DFT results

r²SCAN+rVV10 with HSE06 band edges run on cubic cadmium sulfide (100)/lead zirconate (001) heterojunction finished: valence offset (film less substrate) = -0.42 eV, conduction offset (film less substrate) = -1.85 eV